Simulation summary

amorphous HfO2 with 6.7 OH/nm², reaction O-[C3H9Si]* + Hf(OtBu)4 → O-Hf(OtBu)3* + [C3H9Si]OtBu (Hf(OtBu)4 = tetrakis(tert-butoxo)hafnium) at a full inhibitor layer of (dimethylamino)trimethylsilane (bound by SiMe3(NMe2) + H* → SiC3H9* + C2H7N; 2.5 per nm²), 1.19 nm² surface unit cell
functional: optB88-vdW//r2SCAN+rVV10
remark: not checked against measurements; crowded by its periodic images; one patch of a glass that a learned potential made
activation barrier relative to the adsorbed state: 2.05 eV